We ran hybrid DFT (HSE06) on Y3Zn2Al3 (Cmcm) and found that its calculated band gap is 0.00 eV.
We ran r2SCAN+rVV10 on a neutral chromium interstitial in K3CrH6 (Fm-3m) (40-atom cell) and found that its calculated widest gap near the Fermi level is 0.738 eV and its calculated gap between filled and empty levels is 0.083 eV.
When a (110)-oriented surface of Ta2Nb2Ru (I4/mmm) (4.5 Å film) is calculated with r2SCAN+rVV10, the density of states within about 0.2 eV of the Fermi level is 1.212 states/eV per atom.
When La2CoRhO6 (R-3) is calculated with PBEsol+DMFT, the largest lasting moment of a d shell in the paramagnet is 3.700 μB and the largest instantaneous moment of a d shell is 3.740 μB.
We ran DFT (r2SCAN) on neutral antisite tellurium on the platinum sublattice (next to 4 Se and 2 Te) in a sheet of Pt3TaTeSe7 (36-atom cell) and found that its height between the outermost atoms is 3.616 Å, its mean outward shift of the defect site's first shell of neighbours is 0.250 Å and its largest shift of a host atom is 0.387 Å.
We ran hybrid DFT (HSE06) on a (010)-oriented surface of Fe2Zr3Si4 (C2/m) (3.9 Å film) and found that its work function is 3.64 eV.
We ran hybrid DFT (HSE06) on a nanosheet of InSiS3 and found that its electron affinity is 4.25 eV.
We ran PET-OMat-S (machine-learned potential) on V8Pt (I4/mmm) and found that its elastic constant C44 is 51.20 GPa, its Poisson's ratio (Hill average) is 0.366, its longitudinal speed of sound in a polycrystal is 5.698 km/s, its transverse speed of sound in a polycrystal is 2.622 km/s and its elastic Debye temperature is 368.4 K.